Computed values

When orthorhombic Ba2Sc2Ag2S4TeSe in #38 is calculated with HSE (remark: doubtful: it includes the strain energy of another functional's geometry), the mixing energy relative to BaScAgS2Se and BaScAgS2Te in the Cmcm structure is 7.484 meV/atom.